First-principles data

Formula & Symmetry & Case & Functional & Remark & Result \\
\hline
baddeleyite-type HfO2 & - & complex of a Cu interstitial and Sr on the Hf site, charge +2, spin 1/2, about C1 symmetry, nucleus: Hf with 7 O at 2.02 to 2.29 Å, 3.93 Å from the atom with the most spin & PBEsol on HSE06 geometries & - & Voronoi spin population of the atom 0.006 electrons \\
HfSiO4 & No. 141 & complex of Y on the Hf site and La on the Hf site, charge 0, spin 1, about C1 symmetry, nucleus: La with 8 O at 2.29 to 2.48 Å, part of the defect, 4.84 Å from the atom with the most spin & HSE06 & the defect's images may have set the spin's place & Voronoi spin population of the atom 0.017 electrons; integrated s spin density inside the atomic PAW sphere 0.002 electrons; net p-electron spin within the atom's projector augmented-wave sphere 0.018 electrons; d-orbital spin population in the atom's PAW sphere -0.003 electrons; f-orbital spin population in the atom's PAW sphere 0.002 electrons \\
hexagonal La2O3 & No. 164 & C on the O site, charge 0, spin 1, on the O site with 6 La at a mean 2.73 Å, about C2h symmetry, nucleus: La with 6 O at 2.34 to 2.74 Å and 1 C at 2.80 Å, 2.8 Å from the atom with the most spin, mean of 2 alike & r2SCAN on HSE06 geometries & - & Voronoi spin population of the atom 0.018 electrons \\
zinc-blende InP & F-43m & As on In's site, charge +1, spin 1/2, about Td symmetry, nucleus: In with 4 P at 2.55 to 2.61 Å, 2.61 Å from the atom with the most spin, mean of 12 alike & DD-PBE0 on HSE06 geometries & - & Voronoi spin population of the atom 0.006 electrons \\
zincblende GaAs & - & complex of a missing Ga atom and As on the Ga site, charge -2, spin 1/2, about Cs symmetry, nucleus: As with 3 Ga at 2.43 to 2.44 Å, 7.84 Å from the atom with the most spin & DD-PBE0 on HSE06 geometries & - & Voronoi spin population of the atom 0.019 electrons \\
diamond cubic Si & - & complex of a substitutional In impurity and a substitutional C impurity, charge 0, spin 1/2, about Cs symmetry, nucleus: Si with 4 Si at 2.36 Å, 3.78 Å from the atom with the most spin, mean of 2 alike, the lower in isotropic coupling's size of 2 such & r2SCAN on HSE06 geometries & the cell is far too small for this state & Voronoi spin population of the atom 0.012 electrons \\
4H-SiC & - & complex of Si on the C site and C on the Si site, 4H polytype, charge +1, spin 1/2, on the hexagonal site of C and the quasi-cubic site of Si, about Cs symmetry, nucleus: Si with 3 C at 1.85 to 1.87 Å and 1 Si at 2.26 Å, 2.26 Å from the atom with the most spin, mean of 2 alike & HSE06 & - & Voronoi spin population of the atom 0.100 electrons; integrated s spin density inside the atomic PAW sphere 0.002 electrons; net p-electron spin within the atom's projector augmented-wave sphere 0.046 electrons; d-orbital spin population in the atom's PAW sphere 0.013 electrons \\
monoclinic ZrO2 & P21/c & Cl on O's site next to F on O's site, charge +1, spin 1/2, on the O site with 3 Zr at a mean 2.09 Å and the O site with 3 Zr at a mean 2.09 Å, about C1 symmetry, nucleus: Zr with 7 O at 2.05 to 2.28 Å, 3.18 Å from the atom with the most spin & PBEsol on HSE06 geometries & - & Voronoi spin population of the atom 0.119 electrons \\